CH3CH(CH2)CH3 transfer from Al(CH3CH(CH2)CH3)3F* to RuF4* forming Al(CH3CH(CH2)CH3)2F* and Ru(CH3CH(CH2)CH3)F4* on Al/Ru-terminated RuAl(110) by optB88-vdW//rev-vdW-DF2 (remark: the same calculation in rev-vdW-DF2 missed its lab check; the barrier may be too low, as DFT didn't follow the whole path) -> reaction barrier referenced to the separately adsorbed reactants 0.90 eV
step NH<sub>3</sub>* + O* → NH<sub>2</sub>* + OH* on Rh(111) with a preadsorbed O coverage of 9.9 nm⁻², simulation cell of 1.01 nm² in the surface plane by r2SCAN+rVV10//rev-vdW-DF2 (remark: the same calculation in rev-vdW-DF2 missed its lab check on clean surfaces' barriers; the layer rearranges into a higher form than its reference, and a lower one may exist; the search may have missed a lower arrangement of the layer; the slab's lower magnetic state isn't used) -> reaction barrier referenced to the separately adsorbed reactants 1.57 eV